| formula | system | theory | remark | result |
|---|---|---|---|---|
| HF adsorbed on α-cristobalite SiO2(101) with 4.9 NH2 per nm² | coverage 0.61 per nm², intact | RPA@PBEsol//r2SCAN+rVV10 | not checked against measurements; the surface is metastable, as it has a lower form | adsorption energy (negative if bound) -0.54 eV |
| AlMe2(OiPr) adsorbed on hydroxylated monoclinic HfO2(-111), with 2.3 terminal OH and 2.3 bridging OH per nm² | adsorbed without dissociation, 0.76/nm² | ωB97M-V//r2SCAN+rVV10 | not checked against measurements; counts from the monomer, though the vapour can be largely dimers | adsorption energy (negative if bound) -3.30 eV |
| BH2OH adsorbate on Mo(110) | - | r2SCAN+rVV10//rev-vdW-DF2 | the same calculation in rev-vdW-DF2 missed its lab check | adsorption energy (negative if bound) -2.42 eV; formation energy (against BH3(g), H2O(g) and H2(g)) -3.84 eV |
| EtSH adsorbed on Si(100)-(2×1), with one NH2 and one H on each dimer, and every NH2 on the same side of the row | coverage 0.85 per nm², intact | HSE06-D3//r2SCAN+rVV10 | not checked against measurements | adsorption energy (negative if bound) -0.46 eV |
| O3 on the bare (101) surface of anatase TiO2 | adsorbed without dissociation, 0.86/nm² | RPBE-D3//r2SCAN+rVV10 | - | adsorption energy (negative if bound) -0.28 eV |
| SiH2Cl2 adsorbed on bare Cu(111) | coverage 1.14 per nm², intact | rev-vdW-DF2 | the same calculation in r2SCAN+rVV10 missed its lab check | adsorption energy (negative if bound) -0.43 eV |
| B2H6 adsorbed on H-terminated Ge(100)-(2×1) with one H per dimer atom | adsorbed without dissociation, 0.78/nm² | HSE06-D3//r2SCAN+rVV10 | not checked against measurements | adsorption energy (negative if bound) -0.28 eV |
| SF6 adsorbed on Si0.5Ge0.5(100)-(2×1), with one H on each dimer atom | coverage 0.82 per nm², intact | HSE06-D3//r2SCAN+rVV10 | not checked against measurements; one random arrangement of the alloy; at best metastable, as a reacted form is lower in r2SCAN+rVV10 | adsorption energy (negative if bound) -0.25 eV |